Simulation summary

We ran r²SCAN+rVV10 on bis(cyclopentadienyl)dimethylhafnium adsorbed on a full inhibitor layer of acetylacetone (enol) (bound by Hacac → C5H7O2* + ½ H2; 2.5 per nm²), less one molecule per cell, on pristine Ru(0001) (1.57 nm² cell) (remark: not checked against measurements) and found that its energy change on adsorption of the intact molecule (negative if bound) is -1.15 eV.

When Mo(CO)6 adsorbed on a full inhibitor layer of butyltrihydroxysilane (bound by Si(nBu)(OH)3 → SiC4H11O3* + ½ H2; 5.2 per nm²) on pristine Mo(110) (1.54 nm² cell) is calculated with optB88-vdW//r²SCAN+rVV10 (remark: not checked against measurements; the reference layer relaxed to a lower form), the energy change on adsorption of the intact molecule (negative if bound) is -0.54 eV.

When tetrakis(tert-butoxo)hafnium adsorbed on bare (110) face of NiAl (0.92 nm² cell) is calculated with RPBE//r²SCAN+rVV10 (remark: not checked against measurements; crowded by its periodic images), the energy change on adsorption of the intact molecule (negative if bound) is 2.53 eV.

We ran rev-vdW-DF2//r²SCAN+rVV10 on HfCl4 adsorbed on a full inhibitor layer of octylphosphonic acid (bound by OctPO3H2 + OH* → PC8H17O3* + H* + H2O; 5.0 per nm²), less one molecule per cell, on amorphous HfO2 with 6.7 OH per 100 Å² of surface (1.19 nm² cell) (remark: not checked against measurements; includes a rearrangement of the surface; one patch of a glass that a learned potential made; the reference layer relaxed to a lower form) and found that its energy change on adsorption of the intact molecule (negative if bound) is -1.17 eV.

When MoCl5 adsorbed on a full inhibitor layer of benzoic acid (bound by PhCOOH + OH* → C7H5O2* + H2O; 4.5 per nm²), less one molecule per cell, on amorphous Al2O3 with 7.2 OH per 100 Å² of surface (1.11 nm² cell) is calculated with optB88-vdW//r²SCAN+rVV10 (remark: not checked against measurements; one patch of a glass that a learned potential made; the slab has a lower form), the energy change on adsorption of the intact molecule (negative if bound) is -0.97 eV.

When tricarbonyl(trimethylenemethane)ruthenium adsorbed on a full inhibitor layer of thiophene (bound by thiophene → C4H3S* + ½ H2; 4.7 per nm²) on pristine Cu(111) (1.48 nm² cell) is calculated with r²SCAN+rVV10 (remark: not checked against measurements), the energy change on adsorption of the intact molecule (negative if bound) is -0.60 eV.

We ran rev-vdW-DF2//r²SCAN+rVV10 on MoCl5 adsorbed on a full inhibitor layer of aniline (bound by aniline → C6H6N* + ½ H2; 2.4 per nm²) on pristine Ta(110) (1.23 nm² cell) (remark: not checked against measurements; the adsorbed precursor is ionized, so this holds only at about one per cell) and found that its energy change on adsorption of the intact molecule (negative if bound) is -2.01 eV.

We ran rev-vdW-DF2//r²SCAN+rVV10 on MoO2Cl2 adsorbed on a full inhibitor layer of bis(dimethylamino)dimethylsilane (bound by SiMe2(NMe2)2 → SiC4H12N* + C2H6N*; 1.3 per nm²), less one molecule per cell, on distorted bare cubic TaN(100) surface (1.54 nm² cell) (remark: not checked against measurements; its electronic state is in doubt; the ideal slab's distortion is peculiar to this cell) and found that its energy change on adsorption of the intact molecule (negative if bound) is -5.96 eV.

When MoO2Cl2 adsorbed on a full inhibitor layer of phenylphosphonic acid (bound by PhPO3H2 + OH* → PC6H6O3* + H2O; 3.4 per nm²), less one molecule per cell, on amorphous SiO2 with 4.1 OH per 100 Å² of surface (1.45 nm² cell) is calculated with HSE06-D3(BJ)//r²SCAN+rVV10 (remark: not checked against measurements; one patch of a glass that a learned potential made; the slab has a lower form), the energy change on adsorption of the intact molecule (negative if bound) is -1.53 eV.

When TiI4 adsorbed on a full inhibitor layer of butanethiol (bound by BuSH → C4H9S* + ½ H2; 5.6 per nm²), less one molecule per cell, on bare (100) face of TiN (1.78 nm² cell) is calculated with optB88-vdW//r²SCAN+rVV10 (remark: not checked against measurements; the reference layer relaxed to a lower form), the energy change on adsorption of the intact molecule (negative if bound) is -0.73 eV.

When bis(cyclopentadienyl)ruthenium adsorbed on W(110) + (2×1)-O(3-fold hollow) at θ = 1/2 (1.13 nm² cell) is calculated with r²SCAN+rVV10 (remark: not checked against measurements), the energy change on adsorption of the intact molecule (negative if bound) is -0.79 eV.

We ran HSE06-D3(BJ)//r²SCAN+rVV10 on dimethylbis(methylcyclopentadienyl)hafnium adsorbed on a-MoO3 with 4.1 OH/nm² (Mo native oxide model) (1.46 nm² cell) (remark: not checked against measurements; one patch of a glass that a learned potential made) and found that its energy change on adsorption of the intact molecule (negative if bound) is -0.94 eV.

When MoOCl4 adsorbed on hydroxylated rutile SnO2 (110) slab with 4.7 terminal OH/nm² and 4.7 bridging OH/nm² (1.29 nm² cell) is calculated with r²SCAN+rVV10 (remark: not checked against measurements; a lower, reacted state exists; includes a surface proton's move; sensitive to the slab's thickness), the energy change on adsorption of the intact molecule (negative if bound) is -1.26 eV.

When Si(NCO)4 adsorbed on amorphous Si3N4, surface groups: 4.3 NH2/nm² + 4.3 NH/nm² (1.16 nm² cell) is calculated with HSE06-D3(BJ)//r²SCAN+rVV10 (remark: not checked against measurements; one patch of a glass that a learned potential made; the slab has a lower form), the energy change on adsorption of the intact molecule (negative if bound) is -1.08 eV.

When Si2H6 adsorbed on Ge(100)-(2×1), with one H on each dimer atom (1.28 nm² cell) is calculated with ωB97M-V//r²SCAN+rVV10 (remark: not checked against measurements), the energy change on adsorption of the intact molecule (negative if bound) is -0.51 eV.

We ran r²SCAN+rVV10 on tetrakis(dimethylamido)hafnium adsorbed on a full inhibitor layer of pyridine (bound by pyridine → pyridine*; 1.9 per nm²) on model ruthenium native oxide, disordered RuO2 on Ru(0001), OH density 3.8 per nm² (1.57 nm² cell) (remark: not checked against measurements; one patch of a glass that a learned potential made; the reference layer relaxed to a lower form) and found that its energy change on adsorption of the intact molecule (negative if bound) is -1.63 eV.

We ran optB88-vdW//r²SCAN+rVV10 on tetrakis(dimethylamido)hafnium adsorbed on a full inhibitor layer of acetylacetone (enol) (bound by Hacac + OH* → C5H7O2* + H2O; 2.8 per nm²), less one molecule per cell, on Cu2O(100) with 5.6 bridging OH/nm² (model of native copper oxide) (1.43 nm² cell) (remark: not checked against measurements) and found that its energy change on adsorption of the intact molecule (negative if bound) is -1.27 eV.

We ran r²SCAN+rVV10 on MoO2Cl2 adsorbed on a full inhibitor layer of (dimethylamino)trimethylsilane (bound by SiMe3(NMe2) → SiC5H14N* + ½ H2; 2.0 per nm²) on bare tetragonal W2N(001), of the β-Mo2N type (1.46 nm² cell) (remark: not checked against measurements; its electronic state is in doubt; the slab has a lower form) and found that its energy change on adsorption of the intact molecule (negative if bound) is -6.29 eV.

When tetraisopropoxohafnium adsorbed on H-terminated Si(100)-(2×1), one H per surface dimer atom (2.36 nm² cell) is calculated with r²SCAN+rVV10 (remark: not checked against measurements), the energy change on adsorption of the intact molecule (negative if bound) is -0.75 eV.

We ran HSE06-D3(BJ)//r²SCAN+rVV10 on tricarbonyl(cycloheptatriene)molybdenum adsorbed on amorphous WO3 slab with a surface OH density of 4.1 per nm², modeling the native oxide on tungsten (1.46 nm² cell) (remark: not checked against measurements; one patch of a glass that a learned potential made) and found that its energy change on adsorption of the intact molecule (negative if bound) is -0.84 eV.

When tricarbonyl(2,3-dimethylbutadiene)ruthenium adsorbed on H-terminated Si0.5Ge0.5(100)-(2×1) (one H per dimer atom) (1.22 nm² cell) is calculated with rev-vdW-DF2//r²SCAN+rVV10 (remark: not checked against measurements; one random arrangement of the alloy), the energy change on adsorption of the intact molecule (negative if bound) is -0.51 eV.